Simulation summary

Task: estimate the DD-PBE0 on HSE06 geometries result for Mg at a substitutional site (Mg(Ge)) in Ge (at the measured lattice, charge -1, spin 1/2, about Cs symmetry, nucleus: Ge with 4 Ge at 2.42 to 2.45 Å, 2.42 Å from the atom with the most spin) (remark: not fully relaxed; probably depends on the cell's size; sensitive to the k-mesh; the isotropic part lacks core polarization).
Answer: isotropic hyperfine coupling A_iso of the ⁷³Ge nucleus 1.34 MHz and ⁷³Ge anisotropic hf coupling A_aniso (A∥ = A_iso + 2A_aniso) -0.78 MHz

Task: estimate the DD-PBE0 on HSE06 geometries result for a Mn atom occupying a Ge lattice site (Mn(Ge)) in tetragonal GeO2 (charge -1, spin 2, about D2h symmetry, nucleus: Ge with 6 O at 1.87 to 1.93 Å, 3.41 Å from the atom with the most spin, mean of 4 alike) (remark: the isotropic part lacks core polarization).
Answer: isotropic hyperfine coupling A_iso of the ⁷³Ge nucleus -1.11 MHz and ⁷³Ge anisotropic hf coupling A_aniso (A∥ = A_iso + 2A_aniso) -0.09 MHz

Q: What does r2SCAN on HSE06 geometries give for an Y atom occupying a Si lattice site (Y(Si)) in zinc blende Si0.5Ge0.5 (an ordered alloy, charge 0, spin 1/2, about Cs symmetry, nucleus: Ge with 4 Si at 2.40 to 2.42 Å, 3.24 Å from the atom with the most spin) (remark: sensitive to the k-mesh; rough, as it's sensitive to the k-mesh; the isotropic part lacks core polarization)?
A: The isotropic hyperfine coupling A_iso of the ⁷³Ge nucleus is -11.1 MHz and the ⁷³Ge anisotropic hf coupling A_aniso (A∥ = A_iso + 2A_aniso) is -0.95 MHz.